crystal, space group, case, method, remark, transition level above valence band (0/-1) [eV], transition level below conduction band (0/-1) [eV], transition level above valence band (-1/-2) [eV], transition level below conduction band (-1/-2) [eV]
4H-CSi, P6_3mc, "Ba(C), site 2b at 1/3 2/3 0.44", HSE, further charges may be stable, 2.36, 0.79, 2.64, 0.50